compound & symmetry & system & theory & remark & calculated band gap [eV] & experiment \\
\hline
ordered CdS$_{0.5}$Se$_{0.5}$ & R$\bar{3}$m & - & PBE & - & 0.0 & - \\
SiGe & P3m1 & +3.6% biaxial strain in the (0001) plane, other dimensions held & LDA & doubtful: the gap is so narrow that the bands may be crossed or inverted & 0.1 & Si0.5Ge0.5 (alloy, amorphous): optical gap = 1.45 eV (film, hydrogenated a-Si,Ge:H, about 50 at.% Ge, glow discharge, Tauc plot) \\